DFT results

Task: estimate the PBEsol result for BaSr3Mg2As4 (Cm).
Answer: formation energy -1.06 eV atom⁻¹